DFT results

- tetragonal SrTiO₃ (I4/mcm), W_Ti center, charge +1, spin 1/2, about C1 symmetry, nucleus: Ti with 6 O at 1.88 to 2.03 Å, 3.95 Å from the atom with the most spin: DD-PBE0 on HSE06 geometries (remark: hardly checked against measurements for such a metal; some of the distortion may be the host's own; the orbital term is left out, and may be large) ⁴⁷Ti anisotropic hyperfine coupling b (A∥ = a + 2b) 1.19 MHz
- HfSiO₄ (I4₁/amd), Ti_Hf–V_O complex, charge -1, spin 1/2, about Cs symmetry, nucleus: Ti with 7 O at 2.11 to 2.27 Å, part of the defect and with the most spin: DD-PBE0 on HSE06 geometries (remark: transition-metal guests' couplings missed their lab check; the orbital term is left out, and may be large) ⁴⁷Ti anisotropic hyperfine coupling b (A∥ = a + 2b) 18.7 MHz
- beta-Si₃N₄ (P6₃/m), P_Si–Ti_Si complex, charge -2, spin 1/2, about C1 symmetry, nucleus: Ti with 4 N at 1.93 to 1.99 Å, part of the defect and with the most spin: HSE (remark: transition-metal guests' couplings missed their lab check; the orbital term is left out, and may be large) ⁴⁷Ti anisotropic hyperfine coupling b (A∥ = a + 2b) -15.2 MHz
- m-HfO₂, Ti_Hf–Zr_Hf complex, charge -1, spin 1/2, about C1 symmetry, nucleus: Ti with 7 O at 2.03 to 2.32 Å, part of the defect and with the most spin: DD-PBE0 on HSE06 geometries (remark: transition-metal guests' couplings missed their lab check; the orbital term is left out, and may be large) ⁴⁷Ti anisotropic hyperfine coupling b (A∥ = a + 2b) 16.9 MHz
- wurtzite AlN (P6₃mc), Ti_Al center, charge -1, spin 1, about C3v symmetry, nucleus: Ti with 4 N at 2.07 to 2.22 Å, part of the defect and with the most spin: PBEsol on HSE06 geometries (remark: transition-metal guests' couplings missed their lab check; the orbital term is left out, and may be large) ⁴⁷Ti anisotropic hyperfine coupling b (A∥ = a + 2b) -4.48 MHz
- MgO (Fm3̄m), B_Mg–Ti_Mg complex, charge 0, spin 3/2, about C1 symmetry, nucleus: Ti with 6 O at 2.08 to 2.26 Å, part of the defect and with the most spin: r2SCAN on HSE06 geometries (remark: transition-metal guests' couplings missed their lab check; a state with opposed spins is lower; the ground state is unsure; the orbital term is left out, and may be large; in a test radical the isotropic part was over 25% off the all-electron value) ⁴⁷Ti anisotropic hyperfine coupling b (A∥ = a + 2b) -4.80 MHz
- beta-Ga₂O₃ (C2/m), Si_Ga–Ti_Ga complex, charge +1, spin 1/2, on the Ga site with 4 O at a mean 1.84 Å and the Ga site with 6 O at a mean 2.00 Å, about Cs symmetry, nucleus: Ti with 6 O at 1.96 to 2.14 Å, part of the defect and with the most spin: DD-PBE0 on HSE06 geometries (remark: transition-metal guests' couplings missed their lab check; the orbital term is left out, and may be large) ⁴⁷Ti anisotropic hyperfine coupling b (A∥ = a + 2b) 17.5 MHz
- 4H-SiC (P6₃mc), O_C–Ti_Si complex, 4H polytype, charge +1, spin 1/2, on the hexagonal site of C and the quasi-cubic site of Si, about Cs symmetry, nucleus: Ti with 3 C at 2.00 to 2.14 Å and 1 O at 2.13 Å, part of the defect and with the most spin: PBEsol on HSE06 geometries (remark: transition-metal guests' couplings missed their lab check; the orbital term is left out, and may be large) ⁴⁷Ti anisotropic hyperfine coupling b (A∥ = a + 2b) 10.5 MHz